DFT results

According to DD-PBE0 on HSE06 geometries, the Mn–Mg complex (MnGa–MgGa) in wurtzite GaN (P63mc) (charge +1, spin 1, about Cs symmetry, nucleus: Ga with 4 N at 1.92 to 2.04 Å, 3.2 Å from the atom with the most spin, mean of 2 alike) (remark: the isotropic part lacks core polarization) has an isotropic hyperfine parameter a(⁶⁹Ga) of 24.9 MHz and a b(⁶⁹Ga) (axial hf term, A∥ = a + 2b) of 2.00 MHz.
According to PBEsol on HSE06 geometries, the N–Ge complex (NO–GeGa) in beta-Ga2O3 (C2/m) (charge +1, spin 1/2, on the Ga site with 4 O at a mean 1.84 Å and the O site with 3 Ga at a mean 1.87 Å, about C1 symmetry, nucleus: Ga with 4 O at 1.82 to 1.87 Å, 3.39 Å from the atom with the most spin) (remark: the isotropic part lacks core polarization) has an isotropic hyperfine parameter a(⁶⁹Ga) of -11.8 MHz and a b(⁶⁹Ga) (axial hf term, A∥ = a + 2b) of 0.49 MHz.
According to HSE06, the Si–O complex (SiGa–OP) in 3C-GaP (charge +1, spin 1/2, about Cs symmetry, nucleus: Ga with 3 P at 2.33 to 2.36 Å, with the most spin, mean of 2 alike) (remark: this charge is never the stable one; the isotropic part lacks core polarization) has an isotropic hyperfine parameter a(⁶⁹Ga) of 584 MHz and a b(⁶⁹Ga) (axial hf term, A∥ = a + 2b) of 52.7 MHz.
According to r2SCAN on HSE06 geometries, the N–N complex (NO–NO) in InGaZnO4 (P2/m) (Ga and Zn ordered in rows, charge -1, spin 1/2, on the O site with 2 Ga and 2 Zn at a mean 2.03 Å and the O site with 2 Ga and 2 Zn at a mean 2.03 Å, about C1 symmetry, nucleus: Ga with 2 N at 1.87 to 1.94 Å and 2 O at 1.90 to 1.98 Å, 1.94 Å from the atom with the most spin) (remark: the isotropic part lacks core polarization; in a test radical the isotropic part was over 25% off the all-electron value) has an isotropic hyperfine parameter a(⁶⁹Ga) of -101 MHz and a b(⁶⁹Ga) (axial hf term, A∥ = a + 2b) of -1.93 MHz.
According to PBEsol on HSE06 geometries, the Si–Ga complex (SiAs–GaAs) in zinc blende GaAs (charge 0, spin 1/2, about C1 symmetry, nucleus: Ga with 3 As at 2.42 to 2.49 Å and 1 Ga at 2.50 Å, 2.5 Å from the atom with the most spin) (remark: sensitive to the k-mesh; the isotropic part lacks core polarization) has an isotropic hyperfine parameter a(⁶⁹Ga) of 151 MHz and a b(⁶⁹Ga) (axial hf term, A∥ = a + 2b) of 23.2 MHz.
At the HSE06 level, Ga on Al's site next to La on Al's site in α-Al2O3 (R-3c) (charge +1, spin 1/2, about C1 symmetry, nucleus: Ga with 5 O at 1.82 to 2.12 Å, part of the defect, 2.36 Å from the atom with the most spin) (remark: the isotropic part lacks core polarization) shows an isotropic hyperfine parameter a(⁶⁹Ga) of -53.1 MHz and a b(⁶⁹Ga) (axial hf term, A∥ = a + 2b) of -1.86 MHz.